Computed values

A suspended (112)-oriented film, 0.65 nm in thickness, of TaP (tantalum phosphide) (#109) (asymmetric slab of 6 atomic layers, Ta-terminated top surface) was studied in r²SCAN (remark: this method missed its lab check on elements' work functions; magnetic here, unlike the bulk, perhaps spuriously), where its work function Φ averaged over both faces equals 4.26 eV.

Within PBE0-D3(BJ)//ωB97X-D3(BJ), the gas-phase dissociative ionization e⁻ + IMe → C5H7N2 (SMILES [CH2]n1[c-][n+](C)cc1) + H⁺ + 2 e⁻ (parent molecule: 1,3-dimethylimidazol-2-ylidene) is found to have an Eth (thermochemical, 0 K) of 17.53 eV.

gaseous IrMeF2 (name: difluoro(methyl)iridium) was studied in ωB97X-D3(BJ), where its Hirshfeld partial charge on iridium equals 0.40 e, its Hirshfeld charge on the CH₃ ligand equals 0.03 e, its charge on each fluorine atom by Hirshfeld partitioning equals -0.21 e, its unpaired spin population on iridium from Hirshfeld analysis equals 1.59, its spin population on the CH₃ ligand from Hirshfeld analysis equals 0.01 and its Hirshfeld ρs per F atom equals 0.20.

Within ωB97M-V without VV10//ωB97X-D3(BJ), gaseous Ge(OH)3 (name: trihydroxogermanium) is found to have a permanent electric dipole moment of 1.35 D.